First-principles data

[PET-OMat-S (machine-learned potential)] ordered Mg0.5Hg0.5Te (Pmn21): mean atomic volume = 35.6 A^3/atom
[PBEsol] Fe2AlSi2 (P-3m1): mean atomic volume = 12.2 A^3/atom
[SevenNet-0 (machine-learned potential)] CoCu3Al2 (Cmmm): mean atomic volume = 12.4 A^3/atom
[SevenNet-0+D3(BJ) (machine-learned potential)] RbLiMg3O4 (Cm): mean atomic volume = 12.7 A^3/atom
[vdW-DF3-opt1] Ir2Si (Fm-3m): mean atomic volume = 14.8 A^3/atom
[r²SCAN] Ba2ZnAsSb (P21/m): mean atomic volume = 35.3 A^3/atom
[HSE12s] CaDyIr2Al (C2): mean atomic volume = 20.1 A^3/atom
[PET-OMAD-S (machine-learned potential)] SnPbGe2 (Pmc21), -0.8% biaxial strain in the (001) plane: mean atomic volume = 29.8 A^3/atom
[r²SCAN] Ga5N2As3 (I-4m2): mean atomic volume = 17.4 A^3/atom
[TM] ordered In0.4Al0.6N (I-4m2): mean atomic volume = 12.3 A^3/atom
[r²SCAN] WCo3Al2 (P4/mmm): mean atomic volume = 11.7 A^3/atom
[PET-OMAD-S (machine-learned potential)] BaMgAg2V2O8 (P-3): mean atomic volume = 13.3 A^3/atom
[r²SCAN] BaZrN2 (R-3m): mean atomic volume = 15.9 A^3/atom
[HSE12s] D019 Ti3Sn (P63/mmc): mean atomic volume = 17.6 A^3/atom
[PET-OMAD-S (machine-learned potential)] PbSiGe6 (I-4): mean atomic volume = 24.3 A^3/atom
[r²SCAN] Zn2Hf2S5O (P1): mean atomic volume = 19.4 A^3/atom